Simulation summary

formula; system; theory; remark; result
cell of 16 SrO formula units in the NaCl structure with 2 Mg substituting for Sr; one quasi-random cell, stress-free, space group Cm, pseudocubic axes a ≤ b ≤ c, single domain at 0 K and fixed strain; r²SCAN+rVV10 with PBEsol's Born charges and ε∞; this method missed its lab check; "average static dielectric constant 24.0; static k-value in the a direction 36.7; εb(0) 17.7; static dielectric tensor component εcc 17.7"
Y-doped tetragonal (P42/nmc) ZrO2 with Y on 12.5% of cation sites and compensating vacancies on 3.12% of O sites; clamped to the polar phase's (001) plane at 0% biaxial strain, in its own lowest orientation, one quasi-random Zr28Y4O62 cell; r²SCAN+rVV10; "this method missed its lab check; the tetragonal cell is distorted, and is tetragonal only on average; linear only in small fields"; "tr(ε^S)/3 (static, relative) 38.5; static εzz at fixed strain, z along the film normal and the fourfold axis normal to z 44.8; lowest principal static dielectric constant at constant strain 25.8; intermediate principal clamped static permittivity ε^S 40.5; highest principal static k value at fixed strain 49.1"